With WC, we obtain for K2Na2OBr2 (space group I4/mmm) (remark: doubtful: the cell and its end members may not have kept one structure) an energy of mixing ΔE_mix (reference states: K4OBr2 and Na4OBr2, both in space group I4/mmm) of 65.27 meV per atom.